Computed values

According to rev-vdW-DF2//r²SCAN+rVV10, the reaction MoCl5 → MoCl4* + Cl* at a full inhibitor layer of CF3C2H4SH (bound by CF3C2H4SH + OH* → C3H4SF3* + H2O; 2.7 per nm²), less one molecule per cell, on a-Al$_2$O$_3$ slab with 7.2 surface OH per nm² (1.11 nm² cell) (remark: not checked against measurements; from a constrained structure, not a true saddle; one patch of a glass that a learned potential made; the slab has a lower form) has a transition-state energy relative to the separated reactants of -0.35 eV, an E$_a$ from the adsorbed state of 1.41 eV and an E$_{TS}$(inhibited) − E$_{TS}$(uninhibited), each at its best site of 1.06 eV.